NH₄Li(H₂PO₄)₂ (space group No. 14) was studied in r²SCAN+rVV10, where its in-plane electron effective mass equals 0.52 m_e, its m_e* (DOS) equals 0.52 m_e, its electron effective density of states (Nc) at 300 K equals 9.5e+18 cm^-3, its energy separation to the next conduction band equals 0.88 eV, its valence-band hole effective mass equals 27 m_e and its in-plane effective mass of holes equals 48 m_e.
Nd(HSeO₃)(SeO₃)·2H₂O (space group No. 19) was studied in r²SCAN+rVV10, where its in-plane electron effective mass equals 3.7 m_e, its m_e* (DOS) equals 4.9 m_e, its electron effective density of states (Nc) at 300 K equals 2.7e+20 cm^-3, its energy separation to the next conduction band equals 0.00 eV, its valence-band hole effective mass equals 8.4 m_e and its in-plane effective mass of holes equals 6.1 m_e.
Within r²SCAN+U+rVV10, V₂O₂IBr (space group No. 25) is found to have an in-plane electron effective mass of 2.2 m_e, a m_e* (DOS) of 4.7 m_e, an electron effective density of states (Nc) at 300 K of 2.6e+20 cm^-3, a splitting between the lowest CB and the next like-spin CB of 0.11 eV, a valence-band hole effective mass of 0.77 m_e and an in-plane effective mass of holes of 0.51 m_e.
Within r²SCAN+rVV10, the mercury ruthenium chloride HgRuCl₆ (space group No. 12) is found to have an in-plane electron effective mass of 8.7 m_e, a m_e* (DOS) of 10 m_e, an electron effective density of states (Nc) at 300 K of 8.1e+20 cm^-3, a splitting between the lowest CB and the next like-spin CB of 0.00 eV, a valence-band hole effective mass of 1.7 m_e and an in-plane effective mass of holes of 1.1 m_e.
NdO(NO₃) (space group No. 54) was studied in r²SCAN+rVV10, where its in-plane electron effective mass equals 6.8 m_e, its m_e* (DOS) equals 12 m_e, its electron effective density of states (Nc) at 300 K equals 1e+21 cm^-3, its energy separation to the next conduction band equals 0.00 eV, its valence-band hole effective mass equals 3.5 m_e and its in-plane effective mass of holes equals 2.6 m_e.
Zn₂(BO₃)(OH)·H₂O (space group No. 1) was studied in r²SCAN+rVV10, where its in-plane electron effective mass equals 0.49 m_e, its m_e* (DOS) equals 0.49 m_e, its electron effective density of states (Nc) at 300 K equals 8.7e+18 cm^-3, its energy separation to the next conduction band equals 3.82 eV, its valence-band hole effective mass equals 2.1 m_e and its in-plane effective mass of holes equals 1.4 m_e.
Within r²SCAN+rVV10, ScSeI (space group Pmmn) is found to have an in-plane electron effective mass of 1.3 m_e, a m_e* (DOS) of 3.2 m_e, an electron effective density of states (Nc) at 300 K of 1.5e+20 cm^-3, an energy separation to the next conduction band of 0.00 eV, a valence-band hole effective mass of 0.47 m_e and an in-plane effective mass of holes of 0.35 m_e.
Within r²SCAN+rVV10, Mg₂I₃Br (space group No. 12) is found to have an in-plane electron effective mass of 0.41 m_e, a m_e* (DOS) of 0.78 m_e, an electron effective density of states (Nc) at 300 K of 1.7e+19 cm^-3, an energy separation to the next conduction band of 0.42 eV, a valence-band hole effective mass of 0.93 m_e and an in-plane effective mass of holes of 0.68 m_e.
Within r²SCAN+rVV10, AuSeO₃ (space group No. 2) is found to have an in-plane electron effective mass of 1.8 m_e, a m_e* (DOS) of 4.3 m_e, an electron effective density of states (Nc) at 300 K of 2.3e+20 cm^-3, an energy separation to the next conduction band of 2.47 eV, a valence-band hole effective mass of 0.89 m_e and an in-plane effective mass of holes of 0.61 m_e.
Within r²SCAN+rVV10, Ge₃As₂P (space group No. 12) is found to have an in-plane electron effective mass of 0.34 m_e, a m_e* (DOS) of 0.81 m_e, an electron effective density of states (Nc) at 300 K of 1.8e+19 cm^-3, an energy separation to the next conduction band of 0.11 eV, a valence-band hole effective mass of 0.36 m_e and an in-plane effective mass of holes of 0.63 m_e.
Within r²SCAN+rVV10, C₇H₄CoO₂S (space group No. 15) is found to have an in-plane electron effective mass of 3.1 m_e, a m_e* (DOS) of 4.2 m_e, an electron effective density of states (Nc) at 300 K of 2.2e+20 cm^-3, a splitting between the lowest CB and the next like-spin CB of 0.05 eV, a valence-band hole effective mass of 9.0 m_e and an in-plane effective mass of holes of 6.0 m_e.
KTl₂PO₄ (space group No. 31) was studied in r²SCAN+rVV10, where its in-plane electron effective mass equals 0.44 m_e, its m_e* (DOS) equals 0.62 m_e, its electron effective density of states (Nc) at 300 K equals 1.2e+19 cm^-3, its energy separation to the next conduction band equals 1.27 eV, its valence-band hole effective mass equals 0.68 m_e and its in-plane effective mass of holes equals 0.50 m_e.
Within r²SCAN+rVV10, Y(HSeO3)(SeO3)·2H2O (space group P212121) is found to have an in-plane electron effective mass of 5.2 m_e, a m_e* (DOS) of 7.5 m_e, an electron effective density of states (Nc) at 300 K of 5.2e+20 cm^-3, an energy separation to the next conduction band of 0.00 eV, a valence-band hole effective mass of 6.4 m_e and an in-plane effective mass of holes of 4.5 m_e.
GeSeS (space group No. 25) was studied in r²SCAN+rVV10, where its in-plane electron effective mass equals 0.27 m_e, its m_e* (DOS) equals 0.30 m_e, its electron effective density of states (Nc) at 300 K equals 4.1e+18 cm^-3, its energy separation to the next conduction band equals 1.00 eV, its valence-band hole effective mass equals 0.72 m_e and its in-plane effective mass of holes equals 0.48 m_e.
BiAsN (space group No. 8) was studied in r²SCAN+rVV10, where its in-plane electron effective mass equals 0.21 m_e, its m_e* (DOS) equals 1.5 m_e, its electron effective density of states (Nc) at 300 K equals 4.6e+19 cm^-3, its energy separation to the next conduction band equals 0.70 eV, its valence-band hole effective mass equals 0.64 m_e and its in-plane effective mass of holes equals 0.43 m_e.
Within r²SCAN+rVV10, Hg3PaSe2Br6 (space group C2/m) is found to have an in-plane electron effective mass of 25 m_e, a m_e* (DOS) of 14 m_e, an electron effective density of states (Nc) at 300 K of 1.3e+21 cm^-3, a splitting between the lowest CB and the next like-spin CB of 0.00 eV, a valence-band hole effective mass of 5.1 m_e and an in-plane effective mass of holes of 3.8 m_e.
Within r²SCAN+rVV10, BaGe2Br6 (space group C2/m) is found to have an in-plane electron effective mass of 0.18 m_e, a m_e* (DOS) of 2.7 m_e, an electron effective density of states (Nc) at 300 K of 1.1e+20 cm^-3, an energy separation to the next conduction band of 0.18 eV, a valence-band hole effective mass of 0.39 m_e and an in-plane effective mass of holes of 0.26 m_e.
Within r²SCAN+rVV10, HgNpO₂(TeO₃)₂ (space group No. 12) is found to have an in-plane electron effective mass of 3.2 m_e, a m_e* (DOS) of 9.7 m_e, an electron effective density of states (Nc) at 300 K of 7.6e+20 cm^-3, a splitting between the lowest CB and the next like-spin CB of 0.11 eV, a hole density-of-states effective mass of 33 m_e and a N_v at 300 K of 4.7e+21 cm^-3.
Within r²SCAN+U+rVV10, the magnesium nickel iodide MgNiI₄ (space group No. 10) is found to have an in-plane electron effective mass of 3.3 m_e, a m_e* (DOS) of 11 m_e, an electron effective density of states (Nc) at 300 K of 9.5e+20 cm^-3, a splitting between the lowest CB and the next like-spin CB of 0.01 eV, a valence-band hole effective mass of 0.91 m_e and an in-plane effective mass of holes of 0.66 m_e.
C28H22Cd3O20P4 (space group P-1) was studied in r²SCAN+rVV10, where its in-plane electron effective mass equals 4.1 m_e, its m_e* (DOS) equals 4.1 m_e, its electron effective density of states (Nc) at 300 K equals 2.1e+20 cm^-3, its energy separation to the next conduction band equals 0.05 eV, its valence-band hole effective mass equals 6.6 m_e and its in-plane effective mass of holes equals 4.5 m_e.
Within r²SCAN+rVV10, the sodium uranium chloride NaUCl₆ (space group No. 12) is found to have an in-plane electron effective mass of 6.8 m_e, a m_e* (DOS) of 4.4 m_e, an electron effective density of states (Nc) at 300 K of 2.4e+20 cm^-3, a splitting between the lowest CB and the next like-spin CB of 0.02 eV, an energy offset to the CBM of the other spin channel of 0.28 eV and a hole density-of-states effective mass of 27 m_e.
Within r²SCAN+U+rVV10, C₄H₂₀MnN₄O₁₈V₆ (space group No. 2) is found to have an in-plane electron effective mass of 2.1 m_e, a m_e* (DOS) of 2.6 m_e, an electron effective density of states (Nc) at 300 K of 1e+20 cm^-3, a splitting between the lowest CB and the next like-spin CB of 0.01 eV, an energy offset to the CBM of the other spin channel of 0.06 eV and a valence-band hole effective mass of 15 m_e.
Within r²SCAN+rVV10, LiTeO2Cl (space group P21/m) is found to have an in-plane electron effective mass of 0.75 m_e, a m_e* (DOS) of 2.9 m_e, an electron effective density of states (Nc) at 300 K of 1.2e+20 cm^-3, an energy separation to the next conduction band of 0.38 eV, a valence-band hole effective mass of 1.8 m_e and an in-plane effective mass of holes of 1.9 m_e.
Within r²SCAN+rVV10, As₂O₃ (space group No. 4) is found to have an in-plane electron effective mass of 1.0 m_e, a m_e* (DOS) of 1.8 m_e, an electron effective density of states (Nc) at 300 K of 5.9e+19 cm^-3, an energy separation to the next conduction band of 0.23 eV, a valence-band hole effective mass of 1.6 m_e and an in-plane effective mass of holes of 1.3 m_e.
Within r²SCAN+rVV10, SrYBr5 (space group P21/m) is found to have an in-plane electron effective mass of 9.2 m_e, a m_e* (DOS) of 8.6 m_e, an electron effective density of states (Nc) at 300 K of 6.3e+20 cm^-3, an energy separation to the next conduction band of 0.01 eV, a valence-band hole effective mass of 3.2 m_e and an in-plane effective mass of holes of 9.0 m_e.
Within r²SCAN+rVV10, Hg₂AsCl (space group No. 51) is found to have an in-plane electron effective mass of 0.085 m_e, a m_e* (DOS) of 0.14 m_e, an electron effective density of states (Nc) at 300 K of 1.3e+18 cm^-3, an energy separation to the next conduction band of 1.10 eV, a valence-band hole effective mass of 0.34 m_e and an in-plane effective mass of holes of 0.25 m_e.
Within r²SCAN+rVV10, DyI₂Cl (space group No. 12) is found to have an in-plane electron effective mass of 1.2 m_e, a m_e* (DOS) of 2.7 m_e, an electron effective density of states (Nc) at 300 K of 1.1e+20 cm^-3, an energy separation to the next conduction band of 0.06 eV, a valence-band hole effective mass of 1.1 m_e and an in-plane effective mass of holes of 1.4 m_e.
NbOIBr (space group No. 5) was studied in r²SCAN+rVV10, where its in-plane electron effective mass equals 0.60 m_e, its m_e* (DOS) equals 1.8 m_e, its electron effective density of states (Nc) at 300 K equals 5.9e+19 cm^-3, its energy separation to the next conduction band equals 0.42 eV, its valence-band hole effective mass equals 3.4 m_e and its in-plane effective mass of holes equals 3.1 m_e.
Within r²SCAN+U+rVV10, VO(OH)₂ (space group No. 15) is found to have an in-plane electron effective mass of 0.99 m_e, a m_e* (DOS) of 1.1 m_e, an electron effective density of states (Nc) at 300 K of 2.7e+19 cm^-3, a splitting between the lowest CB and the next like-spin CB of 0.33 eV, an energy offset to the CBM of the other spin channel of 0.81 eV and a valence-band hole effective mass of 8.6 m_e.
MnPS₄ (space group No. 2) was studied in r²SCAN+rVV10, where its in-plane electron effective mass equals 0.79 m_e, its m_e* (DOS) equals 1.3 m_e, its electron effective density of states (Nc) at 300 K equals 3.7e+19 cm^-3, its splitting between the lowest CB and the next like-spin CB equals 0.32 eV, its valence-band hole effective mass equals 2.9 m_e and its in-plane effective mass of holes equals 2.2 m_e.
Within r²SCAN+rVV10, NH₄CuPO₄·H₂O (space group No. 31) is found to have an in-plane electron effective mass of 3.1 m_e, a m_e* (DOS) of 6.1 m_e, an electron effective density of states (Nc) at 300 K of 3.8e+20 cm^-3, a splitting between the lowest CB and the next like-spin CB of 0.00 eV, an energy offset to the CBM of the other spin channel of 3.05 eV and a valence-band hole effective mass of 2.0 m_e.
Within r²SCAN+U+rVV10, Fe₇Sb₁₀O₁₈Br₈ (space group No. 2) is found to have an in-plane electron effective mass of 1.4 m_e, a m_e* (DOS) of 2.8 m_e, an electron effective density of states (Nc) at 300 K of 1.2e+20 cm^-3, a splitting between the lowest CB and the next like-spin CB of 0.41 eV, an energy offset to the CBM of the other spin channel of 0.01 eV and a valence-band hole effective mass of 24 m_e.